Task: estimate the DFT (r2SCAN) result for orthorhombic SrCd3O4 (Cmmm, #65).
Answer: formation energy -1.67 eV/atom

Q: What does r2SCAN+rVV10 give for triclinic C4H14Cl2N2S2Te (P-1, #2)?
A: The formation energy is -0.33 eV/atom.

Q: What does DFT (r2SCAN) give for monoclinic Ga2Al2GeO8 (C2/m, #12)?
A: The formation energy is -2.48 eV/atom.

Q: What does r2SCAN+U give for LaBiZnFeO6 (Pc)?
A: The formation energy is -1.99 eV/atom.